{"formula": "HfSi₂C₃", "sg": "P3m1", "xc": "HISS", "calculated band gap [eV]": 1.90}
{"formula": "WNi₃", "sg": "Pm3̄n", "xc": "PBEsol", "electronic density of states near the Fermi level (within about 0.2 eV) [states/eV per atom]": 0.239, "Hill-averaged shear modulus G_H [GPa]": 55.75, "modulus of elasticity (Hill average) [GPa]": 156.5, "structural energy difference relative to the I4/mmm form [meV per atom]": 29.31, "VRH Poisson's ratio": 0.404}